{"formula": "monoclinic Fe4Pd3Pt2", "sg": "No. 12", "xc": "r²SCAN", "Fe 3d partial density of states at the Fermi level per eV per Fe atom": 0.92, "Pd 4d partial density of states at the Fermi level per eV per Pd atom": 0.29, "Pt 5d partial density of states at the Fermi level per eV per Pt atom": 0.27}
{"formula": "cubic MnPdPtCu", "sg": "No. 216", "xc": "r²SCAN", "Mn 3d partial density of states at the Fermi level per eV per Mn atom": 0.17, "Pd 4d partial density of states at the Fermi level per eV per Pd atom": 0.12, "Pt 5d partial density of states at the Fermi level per eV per Pt atom": 0.13, "Cu 3d partial density of states at the Fermi level per eV per Cu atom": 0.091}
{"formula": "Y2Rh5Ga4", "sg": "Fmmm", "xc": "r²SCAN", "Y 4d partial density of states at the Fermi level per eV per Y atom": 0.47, "Rh 4d partial density of states at the Fermi level per eV per Rh atom": 0.43, "Ga 4s partial density of states at the Fermi level per eV per Ga atom": 0.044, "Ga 4p partial density of states at the Fermi level per eV per Ga atom": 0.32}
{"formula": "tetragonal Zr4NbGa3", "sg": "No. 140", "xc": "r²SCAN", "Zr 4d partial density of states at the Fermi level per eV per Zr atom": 0.84, "Nb 4d partial density of states at the Fermi level per eV per Nb atom": 0.68, "Ga 4s partial density of states at the Fermi level per eV per Ga atom": 0.015, "Ga 4p partial density of states at the Fermi level per eV per Ga atom": 0.24}
{"formula": "triclinic Cu7Au4Ge", "sg": "No. 2", "xc": "r²SCAN", "Cu 3d partial density of states at the Fermi level per eV per Cu atom": 0.11, "Au 5d partial density of states at the Fermi level per eV per Au atom": 0.087, "Ge 4s partial density of states at the Fermi level per eV per Ge atom": 0.068, "Ge 4p partial density of states at the Fermi level per eV per Ge atom": 0.51}
{"formula": "orthorhombic VCrC", "sg": "No. 18", "xc": "r²SCAN", "V 3d partial density of states at the Fermi level per eV per V atom": 0.72, "Cr 3d partial density of states at the Fermi level per eV per Cr atom": 0.94, "C 2p partial density of states at the Fermi level per eV per C atom": 0.053}
{"formula": "Li3CaCoN3", "sg": "R-3", "xc": "r²SCAN", "Ca 3d partial density of states at the Fermi level per eV per Ca atom": 0.083, "Co 3d partial density of states at the Fermi level per eV per Co atom": 0.65, "N 2p partial density of states at the Fermi level per eV per N atom": 0.59}
{"formula": "rhombohedral La2HfFe9", "sg": "No. 166", "xc": "r²SCAN", "La 5d partial density of states at the Fermi level per eV per La atom": 0.56, "La 4f partial density of states at the Fermi level per eV per La atom": 0.10, "Hf 5d partial density of states at the Fermi level per eV per Hf atom": 0.71, "Fe 3d partial density of states at the Fermi level per eV per Fe atom": 0.60}
{"formula": "tetragonal HfTiMoAu", "sg": "No. 99", "xc": "r²SCAN", "Hf 5d partial density of states at the Fermi level per eV per Hf atom": 0.64, "Ti 3d partial density of states at the Fermi level per eV per Ti atom": 0.92, "Mo 4d partial density of states at the Fermi level per eV per Mo atom": 0.66, "Au 5d partial density of states at the Fermi level per eV per Au atom": 0.13}
{"formula": "tetragonal ScRh8", "sg": "No. 139", "xc": "r²SCAN", "Sc 3d partial density of states at the Fermi level per eV per Sc atom": 0.30, "Rh 4d partial density of states at the Fermi level per eV per Rh atom": 1.30}
{"formula": "Mg2In3Sn", "sg": "Fmmm", "xc": "r²SCAN", "In 5s partial density of states at the Fermi level per eV per In atom": 0.12, "In 5p partial density of states at the Fermi level per eV per In atom": 0.32, "Sn 5s partial density of states at the Fermi level per eV per Sn atom": 0.084, "Sn 5p partial density of states at the Fermi level per eV per Sn atom": 0.37}
{"formula": "tetragonal Zr2SiAsS2", "sg": "No. 115", "xc": "r²SCAN", "Zr 4d partial density of states at the Fermi level per eV per Zr atom": 0.59, "Si 3p partial density of states at the Fermi level per eV per Si atom": 0.14, "As 4s partial density of states at the Fermi level per eV per As atom": 0.054, "As 4p partial density of states at the Fermi level per eV per As atom": 0.089, "S 3p partial density of states at the Fermi level per eV per S atom": 0.083}
{"formula": "orthorhombic Y6Ag2In", "sg": "No. 71", "xc": "r²SCAN", "Y 4d partial density of states at the Fermi level per eV per Y atom": 1.03, "Ag 4d partial density of states at the Fermi level per eV per Ag atom": 0.083, "In 5s partial density of states at the Fermi level per eV per In atom": 0.019, "In 5p partial density of states at the Fermi level per eV per In atom": 0.45}
{"formula": "trigonal Nb3Ru3Ge2Si", "sg": "No. 157", "xc": "r²SCAN", "Nb 4d partial density of states at the Fermi level per eV per Nb atom": 0.94, "Ru 4d partial density of states at the Fermi level per eV per Ru atom": 0.72, "Ge 4s partial density of states at the Fermi level per eV per Ge atom": 0.010, "Ge 4p partial density of states at the Fermi level per eV per Ge atom": 0.089, "Si 3p partial density of states at the Fermi level per eV per Si atom": 0.16}
{"formula": "orthorhombic La2ZnInSe5", "sg": "No. 36", "xc": "r2SCAN+rVV10", "La 5d partial density of states at the Fermi level per eV per La atom": 0.32, "La 4f partial density of states at the Fermi level per eV per La atom": 0.10, "Zn 3d partial density of states at the Fermi level per eV per Zn atom": 0.002, "In 5s partial density of states at the Fermi level per eV per In atom": 1.10, "In 5p partial density of states at the Fermi level per eV per In atom": 0.070, "Se 4p partial density of states at the Fermi level per eV per Se atom": 0.21}
{"formula": "orthorhombic MgAg5", "sg": "No. 38", "xc": "r²SCAN", "Ag 4d partial density of states at the Fermi level per eV per Ag atom": 0.035}
{"formula": "tetragonal La2ScAg3Sn4", "sg": "No. 115", "xc": "r²SCAN", "La 5d partial density of states at the Fermi level per eV per La atom": 0.42, "La 4f partial density of states at the Fermi level per eV per La atom": 0.050, "Sc 3d partial density of states at the Fermi level per eV per Sc atom": 0.46, "Ag 4d partial density of states at the Fermi level per eV per Ag atom": 0.031, "Sn 5s partial density of states at the Fermi level per eV per Sn atom": 0.029, "Sn 5p partial density of states at the Fermi level per eV per Sn atom": 0.12}
{"formula": "CuAuSi", "sg": "Fmmm", "xc": "r²SCAN", "Cu 3d partial density of states at the Fermi level per eV per Cu atom": 0.047, "Au 5d partial density of states at the Fermi level per eV per Au atom": 0.057, "Si 3p partial density of states at the Fermi level per eV per Si atom": 0.20}
{"formula": "La3RhSb", "sg": "Pnma", "xc": "r2SCAN+rVV10", "La 5d partial density of states at the Fermi level per eV per La atom": 0.98, "La 4f partial density of states at the Fermi level per eV per La atom": 0.095, "Rh 4d partial density of states at the Fermi level per eV per Rh atom": 0.15, "Sb 5s partial density of states at the Fermi level per eV per Sb atom": 0.013, "Sb 5p partial density of states at the Fermi level per eV per Sb atom": 0.13}
{"formula": "monoclinic Ba4Y2Cu6NiO15", "sg": "No. 8", "xc": "r2SCAN+U", "Ba 5d partial density of states at the Fermi level per eV per Ba atom": 0.014, "Y 4d partial density of states at the Fermi level per eV per Y atom": 0.005, "Cu 3d partial density of states at the Fermi level per eV per Cu atom": 0.15, "Ni 3d partial density of states at the Fermi level per eV per Ni atom": 0.068, "O 2p partial density of states at the Fermi level per eV per O atom": 0.19}
{"formula": "orthorhombic TiNiPd2Pt2", "sg": "No. 26", "xc": "r²SCAN", "Ti 3d partial density of states at the Fermi level per eV per Ti atom": 0.38, "Ni 3d partial density of states at the Fermi level per eV per Ni atom": 0.88, "Pd 4d partial density of states at the Fermi level per eV per Pd atom": 0.41, "Pt 5d partial density of states at the Fermi level per eV per Pt atom": 0.37}
{"formula": "Mg2WCo5B2", "sg": "P4/mbm", "xc": "r²SCAN", "W 5d partial density of states at the Fermi level per eV per W atom": 0.89, "Co 3d partial density of states at the Fermi level per eV per Co atom": 0.54, "B 2p partial density of states at the Fermi level per eV per B atom": 0.21}
{"formula": "trigonal SrYPt2Ga2", "sg": "No. 164", "xc": "r²SCAN", "Sr 4d partial density of states at the Fermi level per eV per Sr atom": 0.35, "Y 4d partial density of states at the Fermi level per eV per Y atom": 0.50, "Pt 5d partial density of states at the Fermi level per eV per Pt atom": 0.23, "Ga 4s partial density of states at the Fermi level per eV per Ga atom": 0.032, "Ga 4p partial density of states at the Fermi level per eV per Ga atom": 0.76}
{"formula": "tetragonal ordered Ta0.2Nb0.8Mo", "sg": "No. 123", "xc": "r²SCAN", "Ta 5d partial density of states at the Fermi level per eV per Ta atom": 0.36, "Nb 4d partial density of states at the Fermi level per eV per Nb atom": 0.39, "Mo 4d partial density of states at the Fermi level per eV per Mo atom": 0.53}